With DFT-r2SCAN, we obtain for InAl2N3 in Cmc21 a bulk modulus B_0 of 187 GPa. Calculations on In3BSbPAs2 in Cm with PET-MAD-S 1.6 (machine-learned potential) yield a bulk modulus B_0 of 61 GPa. With DFT-PBEsol, we obtain for NbWHfC3 in P3m1 a bulk modulus B_0 of 217 GPa. With DFT (LDA), we obtain for TiPtSi in P-62m a bulk modulus B_0 of 215 GPa.